Computed values

Q: What does DFT-r2SCAN give for Mg14CoSn (P-6m2)?
A: The magnitude of the Co spin magnetic moment with spin-orbit coupling is 1.85 Bohr magnetons.